[PBE+U] tetragonal NaNi₂BiO₄ (space group P4/nmm): total magnetic moment per atom = 0.00 μ_B/atom
[DFT (PBEsol)] cubic perovskite KMnF3 (space group Pm-3m), spins ferromagnetic: total magnetic moment per atom = 1.00 μ_B/atom